Relaxed structures from a DFT study of SiI3OCH3 adsorbed on Si-terminated ZrSi2(021) (axes c < a < b)

They can include metastable forms and reference structures, such as a clean host or a free molecule. Learned potentials proposed many of the starting structures, and made any amorphous part.

A slab (CH3I3OSi37Zr18), relaxed in rev-vdW-DF2 with the first 30 atoms held:
63
Lattice="9.9472 0 0 -3.7619 9.2084 0 0 0 27.5" pbc="T T F"
Si 2.498 0.55 6
Si 4.559 3.619 6
Si 6.621 6.689 6
Si 7.399 1.712 6.352
Si -0.487 4.781 6.352
Si 1.575 7.851 6.352
Zr 9.669 0.187 7.045
Zr 1.783 3.256 7.045
Zr 3.845 6.326 7.045
Zr 4.782 1.242 7.301
Zr 6.844 4.311 7.301
Zr -1.041 7.381 7.301
Si -0.833 2.787 7.993
Si 1.229 5.856 7.993
Si 3.291 8.926 7.993
Si 2.007 0.879 8.345
Si 4.068 3.949 8.345
Si 6.13 7.018 8.345
Si 5.917 2.707 9.291
Si -1.969 5.777 9.291
Si 0.093 8.846 9.291
Si 8.756 0.8 9.642
Si 0.871 3.869 9.642
Si 2.932 6.939 9.642
Zr 3.141 2.345 10.335
Zr 5.202 5.414 10.335
Zr -2.683 8.484 10.335
Zr 6.14 0.33 10.591
Zr 8.202 3.4 10.591
Zr 0.316 6.469 10.591
Si 0.509 1.887 11.296
Si 2.58 4.956 11.274
Si 4.636 8.016 11.275
Si 5.411 3.059 11.663
Si -2.487 6.113 11.662
Si -0.419 9.191 11.656
Si 7.248 1.822 12.585
Si -0.649 4.883 12.587
Si 1.407 7.966 12.588
Si 2.267 2.953 13.014
Si 4.337 5.994 13.023
Si -3.582 9.066 12.997
Zr 4.574 1.392 13.629
Zr -1.26 7.522 13.625
Zr 6.643 4.448 13.665
Zr 1.677 5.567 13.853
Zr 3.73 8.619 13.865
Zr -0.385 2.493 13.961
Si 1.894 0.935 14.412
Si 5.949 7.153 14.55
Si 3.879 4.074 14.56
Si 7.003 1.937 14.918
Si -0.849 5.077 14.918
Si 1.203 8.101 14.924
I 0.351 2.062 16.922
H 1.638 5.11 17.466
I 6.61 3.89 17.965
H 1.051 6.725 17.98
O -0.354 5.241 18.108
C 1.021 5.651 18.203
Si -0.917 3.739 18.441
H 1.41 5.47 19.217
I -0.465 3.137 20.798

A slab (CH3I3OSi37Zr18), relaxed in rev-vdW-DF2 with the first 30 atoms held:
63
Lattice="9.9472 0 0 -3.7619 9.2084 0 0 0 27.5" pbc="T T F"
Si 2.498 0.55 6
Si 4.559 3.619 6
Si 6.621 6.689 6
Si 7.399 1.712 6.352
Si -0.487 4.781 6.352
Si 1.575 7.851 6.352
Zr 9.669 0.187 7.045
Zr 1.783 3.256 7.045
Zr 3.845 6.326 7.045
Zr 4.782 1.242 7.301
Zr 6.844 4.311 7.301
Zr -1.041 7.381 7.301
Si -0.833 2.787 7.993
Si 1.229 5.856 7.993
Si 3.291 8.926 7.993
Si 2.007 0.879 8.345
Si 4.068 3.949 8.345
Si 6.13 7.018 8.345
Si 5.917 2.707 9.291
Si -1.969 5.777 9.291
Si 0.093 8.846 9.291
Si 8.756 0.8 9.642
Si 0.871 3.869 9.642
Si 2.932 6.939 9.642
Zr 3.141 2.345 10.335
Zr 5.202 5.414 10.335
Zr -2.683 8.484 10.335
Zr 6.14 0.33 10.591
Zr 8.202 3.4 10.591
Zr 0.316 6.469 10.591
Si 0.513 1.883 11.274
Si 2.571 4.949 11.293
Si 4.637 8.027 11.293
Si 5.401 3.046 11.655
Si -2.477 6.127 11.656
Si -0.412 9.186 11.655
Si 7.233 1.81 12.596
Si -0.638 4.896 12.594
Si 1.424 7.953 12.592
Si 2.242 2.928 13.01
Si 4.302 6.021 12.992
Si -3.564 9.092 13.01
Zr 4.565 1.388 13.64
Zr 6.617 4.463 13.609
Zr -1.258 7.527 13.638
Zr -0.399 2.495 13.857
Zr 1.676 5.561 13.938
Zr 3.731 8.625 13.942
Si 3.936 4.045 14.43
Si 5.991 7.106 14.429
Si 1.806 1.011 14.553
Si 7.005 2.009 14.929
Si -0.911 5.036 14.924
Si 1.151 8.134 14.913
I 1.701 5.254 17.164
I 4.01 8.674 17.19
H 6.93 4.718 17.47
H 6.77 6.502 17.543
O 5 5.381 17.61
C 6.39 5.548 17.942
Si 3.765 6.328 18.083
H 6.528 5.512 19.034
I 3.632 6.482 20.541

A slab (CH3I3OSi37Zr18), relaxed in rev-vdW-DF2 with the first 30 atoms held:
63
Lattice="9.9472 0 0 -3.7619 9.2084 0 0 0 27.5" pbc="T T F"
Si 2.498 0.55 6
Si 4.559 3.619 6
Si 6.621 6.689 6
Si 7.399 1.712 6.352
Si -0.487 4.781 6.352
Si 1.575 7.851 6.352
Zr 9.669 0.187 7.045
Zr 1.783 3.256 7.045
Zr 3.845 6.326 7.045
Zr 4.782 1.242 7.301
Zr 6.844 4.311 7.301
Zr -1.041 7.381 7.301
Si -0.833 2.787 7.993
Si 1.229 5.856 7.993
Si 3.291 8.926 7.993
Si 2.007 0.879 8.345
Si 4.068 3.949 8.345
Si 6.13 7.018 8.345
Si 5.917 2.707 9.291
Si -1.969 5.777 9.291
Si 0.093 8.846 9.291
Si 8.756 0.8 9.642
Si 0.871 3.869 9.642
Si 2.932 6.939 9.642
Zr 3.141 2.345 10.335
Zr 5.202 5.414 10.335
Zr -2.683 8.484 10.335
Zr 6.14 0.33 10.591
Zr 8.202 3.4 10.591
Zr 0.316 6.469 10.591
Si 0.52 1.878 11.276
Si 2.57 4.948 11.266
Si 4.638 8.027 11.265
Si 5.382 3.048 11.677
Si -2.486 6.144 11.679
Si -0.441 9.204 11.701
Si 7.213 1.826 12.586
Si -0.662 4.91 12.586
Si 1.382 7.98 12.587
Si 4.289 6.025 12.924
Si 2.275 2.985 12.997
Si -3.601 9.044 12.997
Zr 6.615 4.464 13.639
Zr 4.548 1.399 13.742
Zr -1.273 7.54 13.75
Zr -0.399 2.494 13.857
Zr 1.659 5.579 13.85
Zr 3.713 8.631 13.851
Si 1.782 1.03 14.419
Si 3.918 4.177 14.505
Si 5.86 7.067 14.499
Si 7.053 1.968 14.921
Si -0.856 5.003 14.921
Si 1.241 8.084 14.93
I 3.912 2.106 16.867
I -2.15 7.865 16.873
H 0.707 6.186 17.948
O 1.203 8.224 17.919
H 2.452 6.6 17.983
Si -0.195 9.063 18.044
C 1.459 6.877 18.36
H 1.446 6.833 19.458
I 2.943 0.164 20.428

A slab (CH3I3OSi37Zr18), relaxed in rev-vdW-DF2 with the first 30 atoms held:
63
Lattice="9.9472 0 0 -3.7619 9.2084 0 0 0 27.5" pbc="T T F"
Si 2.498 0.55 6
Si 4.559 3.619 6
Si 6.621 6.689 6
Si 7.399 1.712 6.352
Si -0.487 4.781 6.352
Si 1.575 7.851 6.352
Zr 9.669 0.187 7.045
Zr 1.783 3.256 7.045
Zr 3.845 6.326 7.045
Zr 4.782 1.242 7.301
Zr 6.844 4.311 7.301
Zr -1.041 7.381 7.301
Si -0.833 2.787 7.993
Si 1.229 5.856 7.993
Si 3.291 8.926 7.993
Si 2.007 0.879 8.345
Si 4.068 3.949 8.345
Si 6.13 7.018 8.345
Si 5.917 2.707 9.291
Si -1.969 5.777 9.291
Si 0.093 8.846 9.291
Si 8.756 0.8 9.642
Si 0.871 3.869 9.642
Si 2.932 6.939 9.642
Zr 3.141 2.345 10.335
Zr 5.202 5.414 10.335
Zr -2.683 8.484 10.335
Zr 6.14 0.33 10.591
Zr 8.202 3.4 10.591
Zr 0.316 6.469 10.591
Si 0.509 1.881 11.289
Si 2.575 4.956 11.29
Si 4.636 8.022 11.268
Si 5.405 3.057 11.66
Si -2.474 6.116 11.654
Si -0.424 9.188 11.66
Si 7.241 1.83 12.602
Si -0.637 4.882 12.589
Si 1.406 7.952 12.602
Si 2.24 2.95 13.008
Si 4.322 6.038 12.994
Si -3.594 9.063 12.994
Zr 4.559 1.392 13.622
Zr 6.626 4.46 13.643
Zr -1.261 7.527 13.644
Zr -0.386 2.489 13.93
Zr 1.673 5.555 13.931
Zr 3.724 8.634 13.854
Si 1.854 0.945 14.405
Si 3.949 4.065 14.405
Si 5.929 7.153 14.549
Si 6.977 1.963 14.938
Si -0.904 5.062 14.912
Si 1.183 8.145 14.938
I -0.278 2.171 17.153
I 2.007 5.574 17.154
I 3.835 1.878 17.59
Si 1.829 3.224 18.069
O 1.704 3.309 19.696
H -0.314 3.572 20.189
H 0.677 5.07 20.18
C 0.674 3.996 20.423
H 0.889 3.86 21.489

A slab (CH3I3OSi37Zr18), relaxed in rev-vdW-DF2 with the first 30 atoms held:
63
Lattice="9.9472 0 0 -3.7619 9.2084 0 0 0 27.5" pbc="T T F"
Si 2.498 0.55 6
Si 4.559 3.619 6
Si 6.621 6.689 6
Si 7.399 1.712 6.352
Si -0.487 4.781 6.352
Si 1.575 7.851 6.352
Zr 9.669 0.187 7.045
Zr 1.783 3.256 7.045
Zr 3.845 6.326 7.045
Zr 4.782 1.242 7.301
Zr 6.844 4.311 7.301
Zr -1.041 7.381 7.301
Si -0.833 2.787 7.993
Si 1.229 5.856 7.993
Si 3.291 8.926 7.993
Si 2.007 0.879 8.345
Si 4.068 3.949 8.345
Si 6.13 7.018 8.345
Si 5.917 2.707 9.291
Si -1.969 5.777 9.291
Si 0.093 8.846 9.291
Si 8.756 0.8 9.642
Si 0.871 3.869 9.642
Si 2.932 6.939 9.642
Zr 3.141 2.345 10.335
Zr 5.202 5.414 10.335
Zr -2.683 8.484 10.335
Zr 6.14 0.33 10.591
Zr 8.202 3.4 10.591
Zr 0.316 6.469 10.591
Si 0.508 1.879 11.266
Si 2.577 4.958 11.265
Si 4.644 8.016 11.276
Si 5.399 3.075 11.679
Si -2.503 6.135 11.701
Si -0.442 9.187 11.677
Si 7.224 1.84 12.586
Si -0.679 4.91 12.586
Si 1.389 7.965 12.586
Si 2.227 2.956 12.924
Si 4.284 5.975 12.997
Si -3.549 9.124 12.998
Zr 4.554 1.394 13.639
Zr 6.613 4.471 13.75
Zr -1.275 7.538 13.742
Zr -0.403 2.51 13.85
Zr 1.651 5.562 13.851
Zr 3.725 8.633 13.857
Si 5.906 7.169 14.42
Si 1.856 1.107 14.505
Si 3.798 3.998 14.5
Si 7.029 1.934 14.921
Si -0.821 5.015 14.93
Si 1.229 8.107 14.922
I 5.737 4.796 16.874
I -1.913 8.245 16.867
H 8.595 3.116 17.943
O -0.856 5.155 17.913
H 0.393 3.531 17.96
Si -2.253 5.993 18.044
C -0.596 3.807 18.349
H -0.596 3.762 19.447
I 7.076 6.298 20.429
